First-principles data

tetragonal Ta3Mo3N4(110) (P4mm), 6.4 Å film; r2SCAN+rVV10; density of states within about 0.2 eV of the Fermi energy: 0.545 states/eV per atom